DFT results

dried a-SiO₂ with strained, exposed Si sites and 1.4 free OH/nm², reaction PH2(tBu) → C4H10P* + H* (by P-H scission, with the H going to the surface's O, opening one of the surface's Si-O bonds; PH2(tBu) = (tert-butyl)phosphine), 1.45 nm² supercell, gas pressure 10 Pa by transition-state theory on HSE06-D3(BJ)//r²SCAN+rVV10 (remark: r2SCAN+rVV10 missed its lab check on sticking probabilities; one patch of a glass that a learned potential made; the slab has a lower form) -> Arrhenius activation energy of the reaction from the adsorbed state at 250 °C 0.94 eV, log10 of the rate constant from the adsorbed state in s⁻¹ at 250 °C 4.1, log10(k_rev/s⁻¹) at 250 °C 2.6, base-10 logarithm of the per-site forward rate in s⁻¹ at 250 °C, assuming no reverse reaction 2.9